Calculated properties

formula & case & functional & remark & E_vac − E_CBM [eV] \\
\hline
ordered In0.5Ga0.5S0.5Se0.5 & two-dimensional (2D) nanosheet, strained +0.5% along both in-plane axes & MS2 & doubtful & 4.32 \\